DFT results

Task: estimate the SevenNet-0 (machine-learned potential) result for the BaNi3P2 (100) surface (C2/m) (film thickness 13.2 Å).
Answer: surface energy 0.92 J/m²

Q: What does MS-PBEl give for ordered Ge3.5Si1.5C2 (Cm)?
A: The density of states within about 0.4 eV of the Fermi energy is 0.138 states/eV per atom.

Task: estimate the DFT (r2SCAN) result for a neutral Cu_Zn center (next to 10 Cu and 4 Zn) in Cu4Zn3 (I4/mmm) (35-atom simulation cell).
Answer: density of states within about 0.4 eV of the Fermi energy 0.266 states/eV per atom

Task: estimate the HLE17 result for GaAlTe3 (Cc).
Answer: calculated Eg (direct) 1.361 eV

Task: estimate the DFT (r2SCAN) result for a Pd_Co center (site 2 of 2) in TiCo4Al5 (P4/mmm) (1/16 substitution).
Answer: unit cell dimension a 2.823 Å, ⟨dNN⟩ (dopant site, 8-fold coordination) 2.528 Å and relative variation of the volume per atom 1.299 %

Task: estimate the rVV10 result for HfTaS2Te2 (P3m1).
Answer: density of states within about 0.4 eV of the Fermi energy 0.475 states/eV per atom

Q: What does AM05 give for Cs6TeSO8F2 (F-43m)?
A: The calculated energy band gap is 2.37 eV.

Q: What does DFT (PBEsol) give for a neutral Mg interstitial in BaMg9Al3 (P-1) (26-atom cell)?
A: The density of states within about 0.4 eV of the Fermi energy is 0.393 states/eV per atom.